C38H22 [P21/c], at 0.5 GPa by rVV10 -> lowest zone-center optical phonon frequency (negative if imaginary) 34.05 cm^-1